Relaxed structures from a DFT study of interstitial Cl in Ga3AlP4 (P-43m)

They can include metastable forms and reference structures, such as a clean host or a free molecule. Learned potentials proposed many of the starting structures, and made any amorphous part.

A periodic cell (Al12ClGa36P48, atomic moments summing to 0.5 μB), relaxed in r2SCAN:
97
Lattice="5.4595 10.9189 5.4595 5.4595 5.4595 -10.9189 -5.4595 10.9189 -5.4595" pbc="T T T"
P 1.353 17.742 -15.018
Ga 0.147 13.601 -13.5
P 1.415 15.04 -12.224
Al 0.015 10.894 -10.878
Ga -2.723 13.648 -10.91
Ga 2.719 13.639 -10.917
Al -0.006 16.39 -10.912
Al 5.458 16.402 -10.914
Ga 2.733 19.116 -10.92
Al 5.461 27.253 -10.898
P 4.09 9.553 -9.555
P 4.031 15.033 -9.614
P 1.344 17.774 -9.561
P 4.099 20.498 -9.562
P 1.367 12.285 -9.537
P -1.365 15.022 -9.549
P 4.302 25.873 -9.356
Ga 5.369 13.595 -8.296
Ga 2.749 5.451 -8.197
Ga 0.009 8.198 -8.176
Ga 5.457 8.19 -8.192
Ga -2.724 10.934 -8.175
Ga 2.739 10.919 -8.175
Ga 8.179 10.919 -8.179
Ga 0.001 13.658 -8.18
Ga 2.712 16.41 -8.197
Ga 5.455 19.134 -8.2
Ga 2.75 21.764 -8.09
P 6.147 15.65 -7.653
P 4.092 6.837 -6.822
P 1.366 9.568 -6.813
P 6.823 9.555 -6.828
P -1.364 12.297 -6.811
P 4.114 12.285 -6.808
P 1.367 15.029 -6.824
P 9.537 17.707 -6.812
P 3.974 17.883 -6.829
P 1.302 20.492 -6.788
P 6.833 20.478 -6.822
P 4.123 23.181 -6.775
Cl 7.369 15.024 -5.604
Al 5.362 16.492 -5.556
Al 0.018 5.46 -5.458
Ga 2.729 8.199 -5.453
Al 0.003 10.93 -5.451
Al 5.483 10.909 -5.453
Ga -2.739 13.655 -5.455
Ga 2.738 13.666 -5.463
Al -0.001 16.39 -5.459
Ga 8.179 19.097 -5.453
Ga -2.716 8.183 -5.448
Ga 2.655 19.181 -5.427
Ga 8.603 13.254 -5.003
P 1.362 6.836 -4.095
P -1.362 9.564 -4.09
P 4.083 9.579 -4.095
P 1.367 12.303 -4.103
P -1.375 15.031 -4.098
P 4.119 15.047 -4.14
P 1.343 17.77 -4.095
P 6.796 17.752 -4.099
P 4.085 20.477 -4.068
P 6.841 12.169 -3.979
Ga 2.752 16.417 -2.775
Ga -0.004 2.71 -2.707
Ga -2.699 5.447 -2.718
Ga 2.726 5.468 -2.729
Ga 0.006 8.203 -2.719
Ga 5.441 8.206 -2.729
Ga -2.727 10.929 -2.726
Ga 2.728 10.946 -2.723
Ga 0.003 13.667 -2.74
Ga 5.483 13.676 -2.747
Ga 0.007 19.149 -2.718
P 1.361 4.098 -1.369
P -1.354 6.831 -1.354
P 4.091 6.831 -1.362
P 1.367 9.577 -1.359
P -1.36 12.304 -1.375
P 4.099 12.33 -1.381
P 6.845 15.018 -1.369
P 1.388 15.065 -1.436
P -1.312 17.714 -1.37
P 4.109 17.743 -1.359
P 1.38 20.477 -1.353
Ga 2.758 13.758 -0.081
Al 0.002 5.448 0
Ga 2.727 8.201 -0.003
Al 5.436 10.961 0.003
Al 0.057 16.357 -0.007
P 1.367 12.439 1.226
P 1.369 6.816 1.351
P 4.086 9.575 1.357
P 6.824 12.289 1.373
P 4.123 15.018 1.372
P 1.397 17.728 1.383
Ga 2.723 11.066 2.56

A periodic cell (Al6ClGa18P24, charge -1), relaxed in r2SCAN with forces of up to 0.19 eV/Å left:
49
Lattice="-5.4595 -5.4595 5.4595 -5.4595 5.4595 5.4595 -5.4595 0 -10.9189" pbc="T T T"
Ga -8.178 -0.143 -8.055
P -6.807 1.375 -6.878
P -9.435 -1.636 -6.711
Al -5.499 -0.044 -5.516
Ga -8.175 2.734 -5.519
Ga -8.097 -2.947 -5.419
P -9.54 1.332 -4.225
P -9.539 -4.193 -4.083
P -6.832 -1.424 -4.129
P -4.14 1.298 -4.132
Ga -10.912 -2.739 -2.838
Ga -8.193 -0.023 -2.779
Ga -10.925 2.678 -2.846
Ga -5.468 -2.728 -2.719
Ga -2.755 -0.013 -2.741
Ga -5.467 2.673 -2.748
P -9.546 -1.419 -1.414
P -12.227 1.269 -1.444
P -9.594 4.046 -1.421
P -4.214 -1.28 -1.336
P -6.831 1.338 -1.336
Ga -8.238 -2.814 -0.026
Al -10.888 -0.052 -0.043
Ga -8.219 2.735 -0.05
Al -5.512 0.034 0.212
Cl -3.609 1.457 0.304
P -6.921 -1.46 1.348
P -12.266 -1.399 1.335
P -1.4 -1.352 1.327
P -9.588 1.4 1.3
P -6.844 4.073 1.335
P -4.889 0.582 2.547
Ga -5.351 -2.735 2.631
Ga -8.197 0.097 2.647
Ga -13.647 -0.078 2.725
Ga -5.593 2.745 2.838
P -6.68 -4.098 3.904
P -9.584 -1.271 3.944
P -12.298 1.319 4.068
P -7.061 1.483 4.196
Ga -7.804 -2.353 4.959
Al -5.379 0.07 5.082
Al -10.927 -0.021 5.439
Ga -8.35 2.833 5.478
P -6.696 -1.265 6.677
P -9.551 1.335 6.764
Ga -8.167 -0.034 8.082
P -9.544 -1.351 9.502
Al -10.92 -0.001 10.873

A periodic cell (Al12ClGa36P48, charge +1), relaxed in r2SCAN with forces of up to 0.15 eV/Å left:
97
Lattice="5.4595 10.9189 5.4595 5.4595 5.4595 -10.9189 -5.4595 10.9189 -5.4595" pbc="T T T"
P 1.355 17.751 -15.015
Ga -0.004 13.652 -13.644
Ga 2.71 16.384 -13.647
P 4.087 12.303 -12.285
P 1.348 15.028 -12.281
P 4.04 17.764 -12.264
P 4.109 23.195 -12.263
Al 0.004 10.914 -10.917
Ga 2.719 13.667 -10.922
Al -0.012 16.396 -10.924
Al 5.392 16.456 -10.885
Ga 2.708 19.144 -10.915
P 4.093 9.561 -9.572
P 1.362 12.293 -9.565
P -1.342 14.998 -9.555
P 4.056 15.055 -9.556
P 1.327 17.774 -9.554
P 6.832 17.738 -9.529
P 4.102 20.468 -9.548
P 6.823 23.209 -9.546
Ga 2.735 5.464 -8.189
Ga 5.454 8.206 -8.198
Ga 2.732 10.928 -8.211
Ga 0 13.621 -8.172
Ga 5.456 13.7 -8.223
Ga 2.711 16.418 -8.161
Ga 5.469 19.11 -8.176
Ga 2.746 21.83 -8.181
P 1.349 9.583 -6.852
P 4.123 12.313 -6.894
P 4.092 6.843 -6.828
P 6.825 9.582 -6.849
P -1.373 12.272 -6.827
P 1.441 14.931 -6.822
P 6.836 15.01 -6.827
P 4.11 17.737 -6.81
P 1.352 20.461 -6.844
P 6.83 20.478 -6.821
P 4.104 23.196 -6.822
Cl -0.268 17.813 -5.969
Ga -2.738 8.19 -5.454
Ga 2.714 8.221 -5.506
Al -5.458 10.916 -5.459
Al -0.005 10.921 -5.458
Al 5.497 11.009 -5.54
Ga -2.727 13.626 -5.465
Ga 2.81 13.599 -5.454
Ga 8.202 13.654 -5.454
Al 5.479 16.367 -5.451
Ga 8.192 19.102 -5.466
Ga 2.741 24.549 -5.458
Al 0.036 5.453 -5.426
Ga 2.744 19.076 -5.443
Al 0.421 15.95 -5.013
P 4.026 9.737 -4.256
P 1.361 6.868 -4.102
P -1.387 9.574 -4.102
P 1.347 12.316 -4.11
P 6.851 12.285 -4.091
P 4.143 14.988 -4.072
P 9.558 15.021 -4.092
P 6.828 17.746 -4.097
P 4.088 20.475 -4.1
P -1.394 14.955 -4.021
P 1.577 17.673 -3.88
Ga 5.427 8.429 -2.986
Ga 2.655 5.367 -2.815
Ga -2.728 5.463 -2.727
Ga -0.038 8.215 -2.737
Ga 2.707 10.985 -2.74
Ga 0 13.613 -2.662
Ga 5.497 13.629 -2.708
Ga 0.023 19.06 -2.714
Ga 5.463 19.112 -2.741
Ga 2.72 21.829 -2.736
Ga 2.9 16.31 -2.566
P 3.636 7.259 -1.833
P 1.362 4.086 -1.352
P 1.231 9.701 -1.411
P 4.105 12.281 -1.354
P 6.848 15.016 -1.351
P 1.359 20.47 -1.37
P 1.392 14.989 -1.324
P 4.176 17.769 -1.287
Al -0.011 5.472 -0.012
Ga 2.519 8.368 -0.023
Al 5.458 10.9 -0.004
Ga 2.749 13.627 0.038
Al 0.018 16.367 0.018
P 1.354 6.847 1.337
P 4.095 9.51 1.343
P 6.821 12.274 1.356
P 4.11 15.017 1.382
Ga 2.738 5.506 2.733
Ga 2.75 10.898 2.732
Ga 5.463 13.631 2.733
P 4.101 12.275 4.092

A periodic cell (Al6ClGa18P24, charge +1), relaxed in r2SCAN with forces of up to 0.14 eV/Å left:
49
Lattice="-5.4595 -5.4595 5.4595 -5.4595 5.4595 5.4595 -5.4595 0 -10.9189" pbc="T T T"
Ga -8.177 -0.021 -8.198
P -6.844 1.387 -6.851
P -9.511 -1.404 -6.848
P -9.537 4.064 -6.774
Ga -8.176 -2.761 -5.483
Al -10.837 -0.072 -5.459
Al -5.481 0.051 -5.495
Al -10.913 5.433 -5.452
Ga -8.17 2.719 -5.435
P -9.548 -4.096 -4.103
P -12.262 -1.386 -4.105
P -6.83 -1.351 -4.147
P -9.529 1.355 -4.097
P -12.08 4.034 -3.901
Ga -2.733 0.197 -2.961
Ga -8.173 0.016 -2.758
Ga -10.901 -2.737 -2.74
Ga -13.605 -0.091 -2.654
Ga -10.756 2.673 -2.575
P -4.553 -0.932 -1.883
P -9.542 -1.328 -1.424
P -6.932 1.509 -1.409
P -12.242 1.335 -1.337
P -9.512 4.16 -1.298
Cl -3.211 -1.291 -0.322
Ga -8.168 -2.647 -0.093
Al -10.882 -0.018 0.004
Al -5.632 0.183 -0.047
Ga -8.203 2.812 0.043
P -9.591 -3.936 1.225
P -6.785 -1.361 1.316
P -4.104 1.368 1.344
P -12.281 -1.339 1.355
P -9.507 1.353 1.356
P -6.802 4.117 1.39
Ga -10.991 2.627 2.619
Ga -10.923 -2.675 2.713
Ga -5.433 -2.732 2.716
Ga -13.641 0.007 2.721
Ga -8.164 -0.032 2.721
Ga -5.416 2.753 2.748
P -6.83 -4.107 4.065
P -9.529 -1.367 4.085
P -6.716 1.272 4.068
P -12.269 1.36 4.097
Ga -8.177 -2.737 5.448
Al -10.886 -0.018 5.445
Ga -7.696 2.232 5.92
P -9.532 1.249 6.913

A periodic cell (Al12ClGa36P48, charge +1), relaxed in r2SCAN:
97
Lattice="5.4595 10.9189 5.4595 5.4595 5.4595 -10.9189 -5.4595 10.9189 -5.4595" pbc="T T T"
P 1.348 17.741 -15.026
Ga 2.72 21.816 -13.644
Ga 0.154 13.578 -13.478
P 1.434 15.038 -12.209
Al 0.019 10.899 -10.874
Ga -2.721 13.644 -10.899
Ga 2.76 13.643 -10.888
Al -0.011 16.381 -10.911
Ga 2.728 19.112 -10.919
Al 5.458 27.254 -10.904
P 4.094 9.55 -9.556
P 4.083 15.062 -9.567
P 1.341 17.767 -9.566
P 4.084 20.508 -9.571
P 1.382 12.288 -9.533
P -1.367 15.019 -9.544
P 4.298 25.864 -9.342
Ga 5.367 13.558 -8.28
Ga 2.742 5.441 -8.174
Ga 0.008 8.185 -8.179
Ga 5.453 8.181 -8.195
Ga -2.721 10.933 -8.175
Ga 2.733 10.904 -8.179
Ga 0.002 13.654 -8.184
Ga 2.692 16.412 -8.194
Ga 5.443 19.169 -8.205
Ga 2.739 21.782 -8.099
P 6.351 15.458 -7.321
P 3.957 17.904 -6.864
P 4.092 6.829 -6.823
P 6.821 9.545 -6.832
P 1.363 9.555 -6.82
P -1.36 12.295 -6.816
P 4.094 12.276 -6.803
P 1.358 15.033 -6.826
P 9.525 17.713 -6.827
P 1.3 20.494 -6.793
P 6.83 20.479 -6.818
P 4.116 23.174 -6.768
Cl 7.683 15.096 -5.777
Ga 2.728 8.194 -5.455
Al -0.001 10.92 -5.46
Al 5.475 10.897 -5.463
Ga -2.734 13.648 -5.459
Ga 2.719 13.664 -5.466
Al -0.011 16.396 -5.463
Al 5.257 16.576 -5.501
Ga 8.182 19.105 -5.457
Al 0.013 5.465 -5.45
Ga -2.713 8.181 -5.448
Ga 2.651 19.189 -5.42
Ga 8.661 13.168 -4.993
P 1.367 6.833 -4.091
P -1.363 9.56 -4.092
P 4.09 9.567 -4.096
P 1.359 12.297 -4.108
P -1.368 15.024 -4.104
P 4.108 15.035 -4.137
P 6.807 17.736 -4.109
P 1.333 17.773 -4.093
P 4.091 20.475 -4.066
P 6.822 12.196 -4.006
Ga 2.747 16.421 -2.769
Ga -2.693 5.447 -2.707
Ga 2.721 5.459 -2.726
Ga 0.003 8.196 -2.728
Ga 5.443 8.197 -2.727
Ga -2.734 10.925 -2.739
Ga 2.725 10.938 -2.741
Ga 0.001 13.662 -2.743
Ga 5.483 13.688 -2.735
Ga 0.003 19.153 -2.707
P 1.359 4.084 -1.369
P 4.08 6.834 -1.365
P 1.363 9.575 -1.372
P -1.378 12.308 -1.388
P 4.099 12.314 -1.394
P 1.398 15.046 -1.434
P 6.839 15.015 -1.351
P -1.283 17.668 -1.381
P 4.106 17.74 -1.361
P 1.383 20.476 -1.35
P -1.34 6.83 -1.345
Ga 2.766 13.736 -0.081
Al 0.01 5.441 0.002
Ga 2.722 8.206 -0.01
Al -0.011 10.95 -0.041
Al 5.431 10.959 0.007
Al 0.082 16.336 0.002
P 1.318 12.445 1.218
P 1.38 6.817 1.358
P 4.068 9.575 1.366
P 6.824 12.283 1.373
P 4.115 15.017 1.37
P 1.404 17.725 1.39
Ga 2.708 11.121 2.499
Ga 5.454 13.63 2.74

A periodic cell (Al12ClGa36P48, charge +1), relaxed in r2SCAN:
97
Lattice="5.4595 10.9189 5.4595 5.4595 5.4595 -10.9189 -5.4595 10.9189 -5.4595" pbc="T T T"
P 1.277 14.93 -12.276
Ga 2.739 8.199 -10.91
Al 0 10.932 -10.899
Ga 2.737 13.626 -10.927
Al 0.009 16.42 -10.931
Ga 2.763 19.325 -10.678
P 4.078 15.007 -9.555
P 1.397 17.767 -9.558
P 4.108 9.562 -9.545
P 1.368 12.295 -9.546
P -1.342 15.061 -9.542
P 4.148 20.645 -9.401
Ga 2.725 5.471 -8.195
Ga 0.043 8.241 -8.19
Ga 5.452 8.161 -8.195
Ga -2.732 10.926 -8.195
Ga 2.746 10.936 -8.184
Ga 5.458 13.643 -8.188
Ga 0.009 13.668 -8.19
Ga 2.744 16.397 -8.182
Ga 5.372 24.512 -8.194
Ga 5.479 19.147 -8.143
Ga 2.685 21.917 -8.104
P 4.083 6.835 -6.821
P 6.849 9.536 -6.81
P 1.38 9.602 -6.804
P -1.361 12.293 -6.837
P 4.106 12.288 -6.816
P 1.377 15.025 -6.829
P 6.814 15.027 -6.842
P 4.105 17.764 -6.823
P 1.349 20.481 -6.812
P 6.844 20.506 -6.796
P 4.061 23.225 -6.759
Al 0.022 5.47 -5.465
Ga 2.73 8.21 -5.451
Al 5.465 10.91 -5.46
Al -0.011 10.96 -5.451
Ga -2.734 13.623 -5.468
Ga 8.161 13.638 -5.476
Ga 2.736 13.654 -5.463
Al 0.002 16.37 -5.458
Al 5.471 16.395 -5.465
Ga 2.733 19.124 -5.462
Ga 2.733 2.78 -5.419
P -4.303 12.231 -4.306
P -1.357 9.47 -4.184
P 1.373 6.834 -4.096
P 4.095 9.566 -4.085
P 1.365 12.309 -4.065
P 6.805 12.294 -4.094
P -1.347 14.999 -4.072
P 4.111 15.021 -4.113
P 9.513 14.999 -4.111
P 1.366 17.753 -4.116
P 6.829 17.763 -4.098
P 4.097 20.484 -4.091
Ga -3.2 10.431 -3.201
Ga 2.82 16.46 -2.779
Ga -0.015 19.099 -2.761
Ga 0.012 2.74 -2.724
Ga -2.725 5.469 -2.727
Ga 2.736 5.478 -2.717
Ga -0.005 8.168 -2.725
Ga 5.459 8.194 -2.726
Ga 2.741 10.937 -2.718
Ga 5.459 13.665 -2.725
Ga 0.244 13.868 -2.7
Ga -2.722 16.375 -2.723
Cl -2.323 12.359 -2.336
P 1.376 4.103 -1.356
P -1.353 6.816 -1.357
P 4.107 6.828 -1.359
P 1.367 9.548 -1.383
P 4.102 12.3 -1.356
P 6.835 15.024 -1.367
P -1.368 17.748 -1.371
P 4.165 17.767 -1.402
P 1.35 20.457 -1.408
P 1.524 15.187 -1.317
P -0.895 12.74 -0.898
Ga 2.727 19.05 -0.089
Al 0.016 5.458 0.013
Ga 2.733 8.182 -0.004
Al 5.459 10.933 0.011
Ga 2.779 13.686 0.014
Al 0.02 16.44 0.015
Al 0.087 10.847 0.085
P 1.372 6.827 1.37
P 4.078 9.568 1.351
P 1.373 12.339 1.369
P 6.827 12.302 1.369
P 4.125 15.045 1.38
P 1.377 17.774 1.375
Ga 2.703 10.927 2.701
P 4.03 12.313 4.026
Al 5.307 10.855 5.305

A periodic cell (Al6ClGa18P24, atomic moments summing to 0.5 μB), relaxed in r2SCAN with forces of up to 0.14 eV/Å left:
49
Lattice="-5.4595 -5.4595 5.4595 -5.4595 5.4595 5.4595 -5.4595 0 -10.9189" pbc="T T T"
Ga -8.171 -0.027 -8.181
P -6.824 1.379 -6.842
P -9.522 4.051 -6.776
Ga -8.231 -2.679 -5.458
Al -5.437 0.059 -5.511
Al -10.907 -0.047 -5.385
Ga -8.149 2.722 -5.417
P -9.694 -4.065 -4.222
P -6.826 -1.261 -4.174
P -12.299 -1.384 -4.062
P -9.549 1.377 -4.08
P -12.273 4.067 -4.079
Ga -5.414 -2.621 -2.809
Ga -10.936 -2.718 -2.727
Ga -8.192 0.021 -2.727
Ga -2.717 -0.041 -2.749
Ga -10.894 2.731 -2.694
Ga -5.458 2.71 -2.704
Ga -13.588 -0.012 -2.633
P -7.455 -3.38 -2.078
P -9.707 -1.2 -1.385
P -9.512 4.11 -1.354
P -4.083 -1.372 -1.341
P -12.299 1.429 -1.312
P -6.815 1.353 -1.347
Ga -8.352 -2.549 -0.044
Al -5.457 -0.014 0.014
Ga -8.137 2.721 0.041
Al -10.985 0.088 0.06
P -9.541 -4.073 1.349
P -6.839 -1.383 1.348
P -12.276 -1.343 1.41
P -4.071 1.318 1.385
P -9.538 1.368 1.401
P -6.753 3.839 1.62
Ga -13.787 0.042 2.581
Ga -5.474 -2.753 2.727
Ga -8.176 -0.023 2.757
Ga -5.39 2.529 2.921
P -6.827 -4.141 4.059
P -9.473 -1.463 4.114
P -4.128 -1.35 4.082
P -6.838 1.256 4.208
Cl -12.3 0.454 5.116
Al -5.512 5.41 5.405
Ga -8.127 -2.808 5.479
Ga -8.18 2.699 5.482
Al -10.545 -0.442 5.904
P -9.47 1.345 6.927

A periodic cell (Al6ClGa18P24, atomic moments summing to 0.5 μB), relaxed in r2SCAN with forces of up to 0.17 eV/Å left:
49
Lattice="-5.4595 -5.4595 5.4595 -5.4595 5.4595 5.4595 -5.4595 0 -10.9189" pbc="T T T"
P -6.824 1.406 -6.889
Ga -8.091 -2.609 -5.542
Al -5.429 0.078 -5.545
Ga -8.199 2.713 -5.477
Cl -10.707 -4.838 -4.147
P -12.251 -1.378 -4.116
P -6.739 -1.245 -4.135
P -9.558 1.357 -4.126
P -8.821 -3.387 -3.504
Ga -2.811 -0.015 -2.853
Ga -8.167 0.034 -2.753
Ga -10.95 2.722 -2.807
Ga -5.482 -2.689 -2.744
Ga -13.631 -0.024 -2.742
Ga -10.851 -2.524 -2.591
P -4.117 -1.359 -1.399
P -12.282 1.369 -1.386
P -6.814 1.394 -1.398
P -9.574 4.115 -1.442
P -9.508 -1.185 -1.234
Ga -8.243 2.716 -0.062
Ga -8.15 -2.692 -0.009
Al -5.467 0.004 -0.044
Al -10.942 0.09 0.069
P -9.563 -4.045 1.287
P -12.302 -1.344 1.348
P -4.087 1.338 1.302
P -6.875 4.041 1.319
P -6.796 -1.351 1.352
P -9.564 1.409 1.393
Ga -5.484 2.656 2.644
Ga -5.456 -2.751 2.696
Ga -10.913 -2.712 2.696
Ga -8.197 -0.017 2.696
Ga -2.724 -0.028 2.652
Ga -13.517 0.033 2.824
P -6.916 -4.12 3.942
P -4.101 4.005 4
P -9.535 -1.382 4.08
P -4.102 -1.364 4.055
P -6.843 1.327 4.057
P -12.166 1.384 4.192
Al -5.895 5.027 5.048
Ga -8.163 -2.768 5.43
Al -5.461 -0.005 5.43
Ga -8.373 2.544 5.376
Al -10.912 -0.083 5.487
P -7.055 3.846 6.727
P -9.615 1.252 6.852

A periodic cell (Al6ClGa18P24, charge +1), relaxed in HSE06 with forces of up to 0.11 eV/Å left:
49
Lattice="-5.4595 -5.4595 5.4595 -5.4595 5.4595 5.4595 -5.4595 0 -10.9189" pbc="T T T"
P -6.698 -1.246 -9.528
Ga -8.168 0.034 -8.198
P -6.808 1.369 -6.842
P -9.489 -1.214 -6.69
Al -5.466 -0.029 -5.501
Ga -8.21 2.69 -5.493
Ga -8.147 -2.704 -5.445
Al -10.929 0.068 -5.39
P -9.595 -4.045 -4.193
P -4.094 1.31 -4.157
P -6.787 -1.367 -4.087
P -9.545 1.384 -4.06
Ga -2.758 -0.032 -2.776
Ga -5.478 2.641 -2.821
Ga -10.916 -2.734 -2.747
Ga -13.582 -0.131 -2.659
Ga -8.186 -0.025 -2.744
Ga -10.909 2.73 -2.723
P -9.555 -1.374 -1.383
P -4.09 -1.41 -1.354
P -6.825 1.332 -1.386
P -12.282 1.363 -1.365
P -9.558 4.067 -1.377
Ga -8.199 -2.772 -0.039
Al -10.947 -0.048 -0.021
Al -5.466 -0.03 -0.018
Ga -8.256 2.626 -0.026
P -12.318 -1.411 1.318
P -9.604 1.297 1.345
P -4.098 1.328 1.336
P -6.909 3.971 1.347
P -6.81 -1.396 1.362
Ga -13.805 -0.068 2.554
Ga -8.198 -0.008 2.694
Ga -10.927 2.671 2.715
Ga -5.467 2.668 2.691
Ga -5.439 -2.521 2.954
P -12.476 1.285 3.88
P -6.83 -4.099 4.023
P -9.535 -1.475 3.986
P -6.838 1.345 4.1
P -4.14 4.053 4.073
Al -11.343 -0.467 4.999
Al -5.441 -5.401 5.383
Ga -8.2 -2.78 5.44
Ga -7.982 2.889 5.457
Cl -10.63 1.407 5.921
P -6.827 -1.392 6.786
P -9.097 1.78 7.286

A periodic cell (Al6ClGa18P24, net moment 1 μB), relaxed in HSE06:
49
Lattice="-5.4595 -5.4595 5.4595 -5.4595 5.4595 5.4595 -5.4595 0 -10.9189" pbc="T T T"
Ga -8.164 -0.02 -8.209
P -6.815 1.365 -6.839
P -9.523 4.053 -6.743
Ga -8.225 -2.769 -5.514
Al -10.839 -0.048 -5.471
Al -5.472 0.049 -5.417
Ga -8.148 2.7 -5.423
Al -10.918 5.418 -5.438
P -6.885 -1.395 -4.19
P -9.551 -4.12 -4.1
P -12.239 -1.375 -4.107
P -9.531 1.359 -4.084
P -12.067 4.03 -3.897
Ga -2.702 0.139 -2.898
Ga -8.143 0.02 -2.767
Ga -10.895 -2.743 -2.74
Ga -13.591 -0.113 -2.638
Ga -10.744 2.698 -2.56
P -4.748 -0.742 -2.216
P -9.538 -1.315 -1.44
P -6.902 1.492 -1.375
P -12.243 1.334 -1.34
P -9.509 4.179 -1.263
Cl -3.512 -1.377 -0.162
Ga -8.153 -2.623 -0.099
Al -5.521 0.099 -0.105
Al -10.877 -0.017 0.003
Ga -8.178 2.814 0.048
P -9.524 -3.934 1.238
P -6.777 -1.334 1.307
P -9.498 1.35 1.344
P -4.098 1.369 1.343
P -12.268 -1.342 1.365
P -6.761 4.12 1.384
Ga -10.983 2.65 2.599
Ga -10.907 -2.703 2.713
Ga -5.457 -2.746 2.695
Ga -13.624 0.01 2.744
Ga -8.151 -0.018 2.72
Ga -5.394 2.755 2.748
P -4.081 -1.404 4.041
P -6.822 -4.113 4.092
P -9.51 -1.377 4.078
P -6.729 1.311 4.079
P -12.242 1.371 4.105
Al -10.857 -0.018 5.44
Ga -8.167 -2.734 5.464
Ga -7.747 2.306 5.917
P -9.518 1.216 6.945

A periodic cell (Al6ClGa18P24, charge -1), relaxed in HSE06:
49
Lattice="-5.4595 -5.4595 5.4595 -5.4595 5.4595 5.4595 -5.4595 0 -10.9189" pbc="T T T"
P -6.833 1.35 -6.847
Ga -8.228 -2.703 -5.518
Al -5.475 0.015 -5.456
Ga -8.199 2.661 -5.465
Al -10.927 -0.005 -5.445
P -9.668 -4.09 -4.095
P -6.848 -1.259 -4.078
P -9.573 1.349 -4.095
P -4.083 1.348 -4.102
Ga -10.932 2.74 -2.784
Ga -10.962 -2.716 -2.733
Ga -5.407 -2.697 -2.695
Ga -8.202 0.035 -2.701
Ga -2.713 0.003 -2.747
Ga -5.453 2.66 -2.724
P -12.302 1.359 -1.529
P -14.989 -1.351 -1.353
P -9.565 -1.37 -1.364
P -6.834 -4.089 -1.264
P -4.056 -1.316 -1.327
P -6.804 1.351 -1.331
P -9.598 4.035 -1.309
Ga -8.198 -2.714 0.03
Al -10.931 0.006 0.016
Al -5.452 0.003 0.03
Ga -8.126 2.735 0.026
P -1.365 -1.341 1.334
Cl -12.223 1.303 1.299
P -12.294 -1.531 1.374
P -6.807 -1.369 1.377
P -9.389 1.359 1.395
P -4.096 1.39 1.364
P -6.783 4.102 1.388
Ga -5.453 -2.734 2.71
Ga -2.731 0.009 2.699
Ga -13.696 -0.066 2.765
Ga -8.116 0 2.761
Ga -5.439 2.741 2.762
P -4.132 -1.319 4.05
P -6.828 -4.083 4.063
P -9.568 -1.354 4.071
P -6.799 1.379 4.134
Al -5.486 -5.442 5.432
Ga -8.209 -2.729 5.42
Al -10.919 0.005 5.473
Ga -8.182 2.739 5.468
P -6.85 -1.383 6.786
P -9.563 1.369 6.797
Ga -8.205 -0.006 8.116

A periodic cell (Al6ClGa18P24, net moment 1 μB), relaxed in HSE06:
49
Lattice="-5.4595 -5.4595 5.4595 -5.4595 5.4595 5.4595 -5.4595 0 -10.9189" pbc="T T T"
P -6.688 -1.233 -9.556
Ga -8.17 0.012 -8.205
P -6.816 1.363 -6.85
P -9.513 -1.212 -6.695
Ga -8.14 -2.7 -5.47
Al -5.468 -0.028 -5.505
Ga -8.219 2.687 -5.5
Al -10.933 0.071 -5.385
P -9.611 -4.033 -4.229
P -4.098 1.31 -4.163
P -6.789 -1.366 -4.09
P -9.556 1.389 -4.051
Ga -10.926 -2.734 -2.762
Ga -2.756 -0.037 -2.785
Ga -5.484 2.632 -2.816
Ga -13.572 -0.07 -2.652
Ga -8.195 -0.031 -2.743
Ga -10.938 2.731 -2.714
P -9.55 -1.397 -1.379
P -4.093 -1.403 -1.367
P -6.834 1.323 -1.383
P -9.566 4.07 -1.389
P -12.216 1.333 -1.296
Ga -8.174 -2.797 -0.052
Al -10.905 -0.071 0.025
Al -5.468 -0.038 -0.018
Ga -8.269 2.624 -0.029
P -12.325 -1.426 1.321
P -4.102 1.326 1.338
P -6.917 3.956 1.337
P -6.812 -1.4 1.359
P -9.584 1.293 1.375
Ga -13.832 -0.061 2.518
Ga -8.189 -0.026 2.719
Ga -10.939 2.664 2.727
Ga -5.472 2.672 2.696
Ga -5.412 -2.568 2.891
P -12.507 1.265 3.838
P -6.844 -4.087 4.01
P -9.565 -1.479 3.992
P -6.842 1.351 4.112
P -4.124 4.06 4.059
Al -11.355 -0.412 5.015
Al -5.446 -5.394 5.351
Ga -8.209 -2.773 5.435
Ga -8.033 2.867 5.48
Cl -10.577 1.338 5.933
P -6.842 -1.38 6.792
P -8.85 1.983 7.512

A periodic cell (Al6ClGa18P24, charge +1), relaxed in DD-RSH-CAM:
49
Lattice="-5.4595 -5.4595 5.4595 -5.4595 5.4595 5.4595 -5.4595 0 -10.9189" pbc="T T T"
P -6.692 -1.241 -9.531
Ga -8.168 0.033 -8.199
P -6.806 1.366 -6.839
P -9.49 -1.208 -6.684
Al -5.466 -0.029 -5.501
Ga -8.21 2.691 -5.493
Ga -8.144 -2.703 -5.447
Al -10.931 0.071 -5.388
P -9.597 -4.043 -4.199
P -4.096 1.308 -4.162
P -6.782 -1.364 -4.088
P -9.547 1.383 -4.06
Ga -2.761 -0.033 -2.776
Ga -5.475 2.642 -2.82
Ga -10.916 -2.733 -2.747
Ga -13.586 -0.136 -2.662
Ga -8.185 -0.025 -2.742
Ga -10.91 2.73 -2.72
P -9.556 -1.372 -1.38
P -4.093 -1.41 -1.352
P -6.821 1.331 -1.383
P -12.282 1.356 -1.365
P -9.558 4.07 -1.372
Ga -8.196 -2.772 -0.039
Al -10.948 -0.049 -0.022
Al -5.467 -0.032 -0.019
Ga -8.256 2.624 -0.024
P -12.315 -1.409 1.317
P -9.609 1.293 1.343
P -4.101 1.323 1.332
P -6.905 3.974 1.347
P -6.806 -1.395 1.359
Ga -13.809 -0.069 2.551
Ga -8.198 -0.008 2.691
Ga -10.927 2.671 2.718
Ga -5.469 2.664 2.691
Ga -5.438 -2.519 2.955
P -12.475 1.282 3.881
P -6.829 -4.102 4.019
P -9.535 -1.47 3.99
P -6.84 1.341 4.104
P -4.147 4.053 4.075
Al -11.34 -0.464 5.002
Al -5.442 -5.397 5.381
Ga -8.199 -2.783 5.439
Ga -7.982 2.891 5.458
Cl -10.628 1.408 5.922
P -6.825 -1.392 6.78
P -9.099 1.782 7.286
